DFT-HSE06 gives intermetallic YCoAl2 (space group Cmcm) (+0.5% uniaxial strain along [100]) a lowest optical phonon at the zone centre (negative if imaginary) of 114.7 cm⁻¹.

DFT-r2SCAN predicts that Cs2KAt3 (space group P-3m1) has a lowest optical phonon at the zone centre (negative if imaginary) of 29.08 cm⁻¹, a mean electronic relative permittivity of 2.920, a long-wavelength refractive index (mean over directions) of 1.709 and a birefringence (extraordinary less ordinary index) of 0.008.